First-principles data

When the (Pt_{Si}–Sb_{Si}) defect complex in Si-I (charge 0, spin 1/2, about Cs symmetry, nucleus: Si with 4 Si at 2.35 to 2.37 Å, 5.94 Å from the atom with the most spin, mean of 2 alike) is calculated with r2SCAN on HSE06 geometries, the net spin on the atom (in its Voronoi cell) is 0.022 electrons.
We ran RPBE on a single Ir adatom at a B step (with a triangular microfacet), with In in every second site of its edge, of Ir(111) (remark: the same calculation in r2SCAN+rVV10 missed its lab check on barriers; the adatom is metastable, as it's lower once it enters or rearranges the surface; it may sink or react before it hops; the added element's arrangement is assumed) and found that its Ehrlich-Schwoebel barrier by exchange (descent saddle less terrace saddle) is -0.134 eV.
When the adsorbed product of the step O-H* + O-ZnEt* → (O)2Zn* + C2H6 (earlier: ZnEt2 binds at O-H and loses Et as C2H6) on hydroxylated α-Al2O3(0001) surface with 15.3 bridging OH groups per nm² (adsorption density 0.73 nm⁻²) is calculated with r2SCAN on r2SCAN+rVV10 geometries (remark: the product may have lower forms), the shift of the vacuum level by the adsorbate (relative to the adsorbate-free surface) is 0.09 eV.
When the (Fe_{Ga}–H_{i}) defect complex in β-Ga2O3 (space group #12) (charge 0, spin 2, on the Ga site with 6 O at a mean 2.00 Å, about C1 symmetry, nucleus: O with 3 Ga at 1.85 to 2.08 Å and 1 Fe at 2.07 Å, 2.07 Å from the atom with the most spin) is calculated with r2SCAN on HSE06 geometries, the quadrupole coupling eQVzz/h of ¹⁷O is -3.03 MHz and the net spin on the atom (in its Voronoi cell) is 0.061 electrons.
When the aqueous cleavage of the Si-O bond of Si(OH)2F-OSi(OH)3 (a cluster model of SiO2) by water (6 further explicit waters, in pure water, associative path) is calculated with r2SCAN-D4/SMD//B3LYP-D4 (remark: this method missed its lab check), the Gibbs energy of the reactant complex relative to the separated reactants (25 °C) is -14.3 kJ/mol, the Gibbs energy of the first transition state relative to the separated reactants (Si-O forms, 25 °C) is 22.1 kJ/mol, the Gibbs energy of the first intermediate relative to the separated reactants (adduct, 25 °C) is 15.7 kJ/mol, the Gibbs energy of the second intermediate relative to the separated reactants (adduct, 25 °C) is 24.0 kJ/mol, the Gibbs energy of the third transition state relative to the separated reactants (H transfer, 25 °C) is 29.0 kJ/mol and the Gibbs energy of the third intermediate relative to the separated reactants (adduct, 25 °C) is 33.2 kJ/mol.
When CHCHCCHCHCHCO adsorbed on Rh(100) is calculated with rev-vdW-DF2, the shortest bond from adsorbate C to surface Rh is 2.00 Å, the shortest bond from adsorbate O to surface Rh is 2.18 Å, the longest C-C bond length within the adsorbate is 1.46 Å and the C-O bond length within the adsorbate is 1.34 Å.
We ran r2SCAN ΔSCF on an Os_{Hf} center in monoclinic HfO2 (charge -2, atom: O with 3 Hf at 2.12 to 2.23 Å and 1 Os at 2.33 Å, 2.3 Å from the defect) (remark: such values missed their lab check) and found that its core-level O 1s binding-energy shift (relative to the same site in the perfect crystal) is -0.87 eV, its core-level O 1s binding-energy shift (relative to the mean over O's sites in the perfect crystal) is -0.62 eV, its initial-state part of the O 1s shift (relative to the same site in the perfect crystal) is -0.62 eV and its final-state (screening) part of the O 1s shift (relative to the same site in the perfect crystal) is -0.25 eV.
When *CH3N → *CH3 + *N on the Si/Ti-terminated Ti5Si3(0001) facet is calculated with RPBE//rev-vdW-DF2 (remark: not checked against measurements; the program warned about an electronic state; an adsorbed atom has sunk below the surface), the reaction energy (each species adsorbed separately) is -2.45 eV.